Calculated properties

At the r2SCAN+SOC level, Mn4WTi5 (P4/mmm) (at 4 GPa) shows a theoretical band gap E_g of 0.00 eV.
According to HSE06, CoPd4Ni2Cu (P4mm) (+2% biaxial strain in the (001) plane) (remark: doubtful: it relaxed to a cell whose proportions differ from the given one's by over 8%) has an electronic density of states near the Fermi level (within about 0.2 eV) of 0.418 states/eV per atom, a DOS spin polarization near E_F of -58.13 %, a largest atomic spin magnetic moment of 2.310 Bohr magnetons, an energy difference ΔE with respect to the unstrained lattice of 2.355 meV per atom and an average of the two in-plane principal stresses (tension taken as positive) of 0.124 GPa.
According to PBEsol, Al4CdSb4Se (R3m) (uniaxial strain ε = -1.2% along [11-20]) has a m_e* of 0.10 m_e.
According to LDA, ScAu (Pm-3m) has an electronic density of states near the Fermi level (within about 0.2 eV) of 0.782 states/eV per atom and a ⟨v_F⟩ of 5.118 10⁵ m/s.
According to LDA, TaCrIr6 (P4/mmm) has an average volume per atom of 13.8 A^3/atom.
According to PBEsol, RhIrBaP2 (I-4m2) has an electronic density of states near the Fermi level (within about 0.2 eV) of 0.522 states/eV per atom, a G_VRH of 56.35 GPa, a Young's modulus (Voigt–Reuss–Hill average) of 143.5 GPa, a C11 of 227.8 GPa, a C12 of 103.1 GPa and a C13 of 56.08 GPa.
According to rVV10, TiMo2Se2Te4 (P3m1) (remark: without LO-TO splitting) has a maximum zone-center phonon frequency (no LO-TO splitting) of 280 1/cm.
At the MS1 level, NaAc2FeSe6 (Fm-3m) shows an average volume per atom of 24.8 A^3/atom.
According to PBEsol, CrAgTe2 (Cm) (remark: not the ground state) has an average volume per atom of 24.7 A^3/atom.
At the PBEsol level, RhKGeS4 (Imma) shows a median energy of optical excitations of 3.133 eV.
According to LDA, Ni2Mn (P-3m1) (remark: not the ground state) has a net spin moment of 0.82 μ_B/atom.
According to MACE-MPA-0+D3(BJ) (machine-learned potential), Hg4CdZnSe2Te4 (C2) (remark: doubtful: it relaxed to a cell whose proportions differ from the given one's by over 8%) has a formation energy from the elements of -0.19 eV per atom.